DFT results

r2SCAN run on tetragonal As1 Fe13 Pr6 (#140) finished: average volume per atom = 19 Å³ per atom
r²SCAN+rVV10 run on rhombohedral In6 S2 Se3 (#166) finished: average volume per atom = 25 Å³ per atom
r2SCAN run on monoclinic N4 Nd1 Pm1 Pr2 (#10) finished: average volume per atom = 17 Å³ per atom
r²SCAN+rVV10 run on HgH4Se (P-1) finished: average volume per atom = 15 Å³ per atom
r2SCAN run on Li2AuPS4 (I-4) finished: average volume per atom = 20 Å³ per atom
r2SCAN run on tetragonal Cu1 Mo1 Ni6 (#123) finished: average volume per atom = 11 Å³ per atom
r2SCAN run on rhombohedral Au6 Ba2 Bi1 Si1 (#166) finished: average volume per atom = 26 Å³ per atom
r²SCAN+rVV10 run on tetragonal Ca1 F1 Sb1 Se2 (#129) finished: average volume per atom = 22 Å³ per atom